DFT results

compound, case, theory, remark, result
amorphous Si3N4 with 4.3 F and 4.3 NH per nm², "reaction Hf(MeCp)2Me(OMe) → Hf(MeCp)2(OMe)* + Me* (opening one of the surface's Si-N bonds; Hf(MeCp)2Me(OMe) = methoxo(methyl)bis(methylcyclopentadienyl)hafnium), 1.16 nm² cell, gas at 10 Pa", transition-state theory on HSE06-D3(BJ)//r2SCAN+rVV10, r2SCAN+rVV10 missed its lab check on sticking probabilities; its edge-sharing tetrahedra may be unusually reactive; one patch of a glass that a learned potential made; the saddle may be that of another motion; the slab has a lower form; with estimated vibrations, base-10 logarithm of the unimolecular rate constant from the adsorbed state in s⁻¹ at 250 °C -1.9
"hydroxylated monoclinic ZrO2(-111), with 4.5 bridging OH per nm², carrying the product of O-H* + Ru(PhEt)(Et-chd) → O-Ru(PhEt)(Et-chd·H)*", "reaction Ru(PhEt)(Et-chd·H)* + H2 → Ru(Et-chd·H)(H2)* + PhEt (with further changes of bonds, with the co-reactant's H-H bond parted), 1.33 nm² slab cell, gas phase at 10 Pa", transition-state theory on optB88-vdW//r2SCAN+rVV10, not checked against measurements; a lower path may exist; an unconfirmed saddle; other bonds change too; the saddle may be that of another motion; with estimated vibrations, base-10 logarithm of the unimolecular rate constant from the adsorbed state in s⁻¹ at 250 °C -1.8
a-Ta2O5 with an OH site density of 4.7 sites/nm², "reaction O-H* + MoCl5 → O-MoCl4* + HCl at a full inhibitor layer of butanethiol (bound by BuSH + OH* → C4H9S* + H2O; 3.1 per nm²), less one molecule per cell,, 1.27 nm² slab cell, gas phase at 10 Pa", transition-state theory on rev-vdW-DF2//r2SCAN+rVV10, "not checked against measurements; from a constrained structure, not a true saddle; one patch of a glass that a learned potential made; the products lie above the transition state; the slab has a lower form; with estimated vibrations", base-10 logarithm of the unimolecular rate constant from the adsorbed state in s⁻¹ at 400 °C 6.0
amorphous HfO2 with 6.7 OH per nm², "reaction [C7H17NO2Si]H* + Hf(NMe2)4 → [C7H17NO2Si]Hf(NMe2)3* + HNMe2 (Hf(NMe2)4 = tetrakis(dimethylamido)hafnium) at a full inhibitor layer of (3-aminopropyl)triethoxysilane (bound by APTES + H* → SiC7H18NO2* + C2H6O; 1.7 per nm²), less one molecule per cell,, 1.19 nm² cell, gas at 10 Pa", transition-state theory on rev-vdW-DF2//r2SCAN+rVV10, not checked against measurements; one patch of a glass that a learned potential made; the reference layer relaxed to a lower form; with estimated vibrations, base-10 logarithm of the unimolecular rate constant from the adsorbed state in s⁻¹ at 250 °C -3.0